[DFT-HSE06] BaScCuSe3 (P21/m), (010) surface, 4.0 Å film: computed smallest valence-to-conduction band gap at the same k-point = 3.091 eV